WAsBr (P-6m2) by rev-vdW-DF2 => volume 20 Å³ per atom